First-principles data

| compound | symmetry | method | result | expt. |
|---|---|---|---|---|
| cubic Ag2O | Pn-3m | r²SCAN | strongest Raman line 436 cm-1 | - |
| monoclinic Y₂Ag₂Te₃Se | Cm | r2SCAN+rVV10 and r2SCAN | strongest Raman line 150 cm-1; strongest Raman line percent of area 34; strongest Raman line efficiency 1800 ×10⁻⁹ per cm per sr; total Raman efficiency 5200 ×10⁻⁹ per cm per sr; mean electronic permittivity 9.41 | - |
| MgCdZn2Se4 | I-42m | r2SCAN+rVV10 and r2SCAN | strongest Raman line 74 cm-1; strongest Raman line percent of area 40; strongest Raman line efficiency 110 ×10⁻⁹ per cm per sr; total Raman efficiency 280 ×10⁻⁹ per cm per sr; mean electronic permittivity 5.77 | - |
| monoclinic Rb₂Ca₂Si₃O₉ | Pc | r²SCAN | strongest Raman line 653 cm-1; strongest Raman line percent of area 10; strongest Raman line efficiency 7.0 ×10⁻⁹ per cm per sr; total Raman efficiency 72 ×10⁻⁹ per cm per sr; mean electronic permittivity 2.49 | - |
| HfO2 | Pca21 | r²SCAN | strongest Raman line 380 cm-1; strongest Raman line percent of area 11; strongest Raman line efficiency 52 ×10⁻⁹ per cm per sr; total Raman efficiency 490 ×10⁻⁹ per cm per sr; mean electronic permittivity 4.70 | HfO2 (phase not stated): electronic permittivity 4 (from refractive index squared) |
| orthorhombic Ca₃BiP | Pnma | r2SCAN+rVV10 and r2SCAN | strongest Raman line 111 cm-1; strongest Raman line percent of area 44; strongest Raman line efficiency 4800 ×10⁻⁹ per cm per sr; total Raman efficiency 11000 ×10⁻⁹ per cm per sr; mean electronic permittivity 8.62 | - |
| SrGaAsO | P63mc | r²SCAN | strongest Raman line 230 cm-1; strongest Raman line percent of area 42; strongest Raman line efficiency 550 ×10⁻⁹ per cm per sr; total Raman efficiency 1300 ×10⁻⁹ per cm per sr; mean electronic permittivity 7.01 | - |
| monoclinic Hf₃O₃N₂ | Cm | r²SCAN | strongest Raman line 679 cm-1; strongest Raman line percent of area 15; strongest Raman line efficiency 160 ×10⁻⁹ per cm per sr; total Raman efficiency 1100 ×10⁻⁹ per cm per sr; mean electronic permittivity 5.04 | - |